Computed values

compound  symmetry  system  theory  remark  result
elementary step cyclo[CH(SiH3)CHCHCHCH]* → cyclo[CH(SiH2)CHCHCHCH]* + H* over Si-terminated MoSi2(112) (tetragonal phase)  -  -  RPBE//rev-vdW-DF2  not checked against measurements; the surface itself rearranges  ΔE of reaction with adsorbates at infinite separation -0.45 eV
amorphous Ga-Zn oxide (Ga:Zn = 1:1)  -  O atom (neighbours Ga at 1.87 Å (which has 4 O), Ga at 1.89 Å (3 O), Zn at 1.94 Å (4 O); 3.09 Å from the defect) at an O vacancy (charge +1; the missing O was bonded to 2 Ga and 1 Zn; nearest metals Ga at 1.8 Å, Zn at 2.5 Å, Ga at 2.7 Å, Zn at 3.6 Å and Ga at 3.7 Å)  LAK on r2SCAN geometries  a learned potential made the glass; this form is never the stable one in HSE06  s-like net spin within the atom's PAW radius 0.008 electrons; on-site p spin magnetisation within the PAW radius 0.048 electrons
decomposition SiCl3* → SiCl2* + Cl* over Ni-terminated δ-Ni2Si(100), indexed with b < a < c  -  -  rev-vdW-DF2  not checked against measurements  ΔE of reaction with adsorbates at infinite separation -0.22 eV
ZrO2:Mg (Pca2₁, 3.12% cation-site substitution, 1.56% of O sites vacant for charge balance)  -  (111) film at +2% biaxial strain, one quasi-random Zr31MgO63 cell, uniform polarization reversal with the polar and spacer layers swapping roles  r2SCAN+rVV10  -  mean anion displacement relative to the cations 0.491 angstrom; effective anion charge averaged over the switching path -1.96 e
the gas-phase dissociation SiMe(NCO) → Si(NCO) + CH3  -  -  r2SCAN-D4//ωB97X-D3(BJ)  not checked against measurements  D_0 2.86 eV
hexagonal lanthanum sesquioxide  P-3m1, No. 164  missing O atom, charge -2, spin 1, on the O site with 4 La at a mean 2.39 Å, about C3v symmetry, nucleus: O with 6 La at 2.64 to 2.84 Å, 5.19 Å from the atom with the most spin, mean of 3 alike  r2SCAN on HSE06 geometries  in a test radical the isotropic part was over 25% off the all-electron value  isotropic hyperfine parameter a for ¹⁷O 1.97 MHz; ¹⁷O axial hyperfine parameter b with A∥ = a + 2b 0.49 MHz
CH2NC(CH3)NC on the (111) surface of nickel  -  -  r2SCAN+rVV10//rev-vdW-DF2  the same calculation in rev-vdW-DF2 missed its lab check  E_form (ref. CH4(g), NH3(g), H2(g)) 5.63 eV
low-density amorphous InGaZnO4 (4.75 g/cm³)  -  O atom (bonded to 2 Ga and 1 Zn; 2.64 Å from the defect) at interstitial H (charge -1; as H on metal; nearest metals Zn at 1.7 Å, In at 2.2 Å, In at 2.2 Å, Ga at 2.9 Å and In at 3.3 Å)  r²SCAN  such values missed their lab check; a learned potential made the glass; usually not the lowest form at this charge; includes a lasting rearrangement of the glass  electric quadrupole coupling constant C_Q of the O-17 nucleus 5.09 MHz; EFG asymmetry parameter η 0.77
Hf0.5Zr0.5O2:Y (Pca2₁, 6.25% cation-site substitution, 1.56% of O sites vacant for charge balance)  -  (111) film at -2% biaxial strain, one quasi-random Hf15Zr15Y2O63 cell, uniform polarization reversal through the tetragonal structure  GGA-PBEsol  the same calculation in r2SCAN+rVV10 missed its lab check; real films switch at far lower fields  intrinsic switching field from the maximum slope of the energy path, forward 8.1 MV/cm; intrinsic coercive field for backward switching, from the steepest slope of the energy path 7.4 MV/cm
GaN (gallium mononitride)  -  Hf-on-Ga substitution, charge +1, no free-carrier scattering, 1e20 defects/cm³  HSE06 (partly with r2SCAN force constants) + T-matrix and Boltzmann transport  the same calculation in r2SCAN missed its lab check on dopants that give free carriers; the defect's scattering is probably a little low; from a small supercell, whose images affect the defect strongly  average rate of phonon scattering by defects at 1 THz from bond-stiffness changes alone 0.067 ns⁻¹; average rate of phonon scattering by defects at 1.5 THz from bond-stiffness changes alone 0.34 ns⁻¹; average rate of phonon scattering by defects at 2 THz from bond-stiffness changes alone 1.1 ns⁻¹; average rate of phonon scattering by defects at 3 THz from bond-stiffness changes alone 6.5 ns⁻¹; average rate of phonon scattering by defects at 4 THz from bond-stiffness changes alone 28 ns⁻¹; average rate of phonon scattering by defects at 6 THz from bond-stiffness changes alone 13 ns⁻¹
hydrolysis of the Si-Si bond in Si(SiH3)F2-SiH3 (a cluster model of silicon) in aqueous solution  -  3 further explicit waters, in pure water, associative path  LC-ωPBE-D3(BJ)/SMD//B3LYP-D4  this method missed its lab check; in ωB97M-V/SMD it lies below a neighboring minimum, so is no barrier from that side  relative free energy of TS3 (3 H transfers, 25 °C, isolated reactants = 0) 74.5 kJ/mol
HF-induced splitting of GeCl(OH)2-OGeH3 (GeO2 model cluster) at its Ge–O bond with H3O⁺ as co-reactant under aqueous conditions  -  3 further explicit waters, etchant at 1 mol/L, its parts already together, associative path  r2SCAN-D4/SMD//B3LYP-D4  this method missed its lab check  Gibbs energy of activation at 25 °C taken as the largest increase from the reactants or any preceding minimum 35.3 kJ/mol; lg(k/s⁻¹) per bond from Eyring theory at 25 °C and c(preassociated etchant) = 1 mol/L 6.6
4H-SiC (P63mc) with Sb on 1.56% of the Si sites (7.6×10²⁰ cm⁻³)  -  periodic array of neutral dopants, site beside 4 C (hexagonal), at the undoped r2SCAN lattice, site symmetry 3m, no spin-orbit coupling  r²SCAN  the same calculation in HSE06 missed its lab check; another form is close in energy, and other methods may prefer it  c-axis optical effective mass of the undoped host at the same electron density in the rigid-band approximation 0.556 m_0; optical effective mass perpendicular to the c axis (undoped host, rigid bands, same electron concentration) 0.375 m_0
PtAl2 (platinum dialuminide)  Fm-3m, No. 225  interstitial H, most stable site, H next to 1 Pt  r²SCAN  -  Bader charge on H -0.28 e; V_Bader(H) 5.2 Å³
Co(0001) (clean surface)  -  ordered monolayer of the carboxylic acid C12H24O2 (R-COOH → RCOO* + ½ H2, R = undecyl), 3.81 molecules per nm², 1 per cell  rev-vdW-DF2  not checked against measurements  monolayer formation energy per molecule from the uncoated substrate and the vapor (negative values favorable) -1.87 eV; monolayer formation energy per unit area from the uncoated surface and the gas (negative if favourable) -7.1 eV/nm²; work function of the bare surface 5.22 eV
Ni3Ga  Pm-3m  superlattice extrinsic stacking fault on (111), with a shift of 1/3[-1-12] on each of two neighbouring planes  r²SCAN  rough  normal displacement across the fault (positive for expansion) -0.03 angstrom
borophosphosilicate glass (Si28B6P4O75, B:P:Si = 3:2:14)  -  reaction Si-O + NH3 → Si-NH2 + H-O of one molecule with one Si-O bond, at one 1.64 Å bond picked as typical, with the attacked Si bonded to 4 O, and the leaving O to 2 Si at an angle of 128° to the bond  PBE0-D3(BJ) on r2SCAN+rVV10 geometries  barely checked against measurements; the glass is a bond-switching model; probably about 0.2 eV too low, to judge by coupled cluster on molecules  E(TS) − E(free molecule) − E(empty glass) 1.80 eV
diamond cubic Si  Fd-3m  interstitial Ti, charge +2, spin 1, about C3v symmetry, nucleus: Si with 4 Si at 2.34 to 2.36 Å, 4.82 Å from the atom with the most spin, mean of 3 alike  HSE06  -  spin density integrated over the atom's Voronoi cell 0.010 electrons; spin-up minus spin-down s occupation in the atom's PAW sphere 0.003 electrons; spin-up minus spin-down p occupation in the atom's PAW sphere 0.003 electrons; integrated d spin density inside the atomic PAW sphere 0.001 electrons
amorphous gallium zinc oxide (Ga:Zn = 5:1 in atomic ratio) with interstitial hydrogen  -  charge -1, with H bonded to Ga at 1.56 Å, and 2.55 Å from the nearest O  r²SCAN  a learned potential made the glass; this method's wavenumbers just missed their lab check  highest harmonic wavenumber of H 1928 cm⁻¹; Bader charge of H -0.40 e
CH2CHCH2* + O* -> CH2CCH2* + OH* on Ru (0001)  -  -  r2SCAN+rVV10//rev-vdW-DF2  not checked against measurements  ΔE of reaction with adsorbates at infinite separation 0.71 eV
bond scission of adsorbed CF3C(O)O that gives CF3CO* and O* on iridium (111)  -  -  r2SCAN+rVV10//rev-vdW-DF2  the same calculation in rev-vdW-DF2 missed its lab check  activation barrier relative to the adsorbed reactant 1.29 eV
ScSi  Cmcm  Si on Sc's site paired with one Sc vacancy  r²SCAN  this method missed its lab check on diffusion in compounds; its lowest form is 2 × Sc vacancy plus Si interstitial; a lower path may exist  migration energy along b, referenced to the lowest-energy metastable state on the migration path 1.99 eV; energy of the saddle point for b-axis diffusion above the unreconstructed defect configuration 2.04 eV; migration barrier along c 1.78 eV; activation enthalpy for diffusion parallel to c, ΔHf + ΔHm, at stoichiometry and 300 °C 6.60 eV; migration energy along c, referenced to the lowest-energy metastable state on the migration path 1.66 eV; saddle-point energy relative to the unreconstructed defect, along c 1.72 eV
GaCl3/hydroxylated bixbyite In2O3(111), bridging OH density 3.4 nm⁻²  -  coverage 0.56 per nm², intact  RPBE-D3//r2SCAN+rVV10  not checked against measurements; counts from the monomer, though the vapour can be largely dimers  Ead (negative values indicate attraction to the surface) -2.14 eV
MgCu2-type Al2La  -  -  GGA-PBEsol  not checked against measurements  total Fermi surface area, summed over both spins 19.6 Å⁻²; average Fermi velocity 4.47 ×10⁵ m/s; g(EF), electronic density of states per atom at the Fermi level 0.659 states/(eV atom)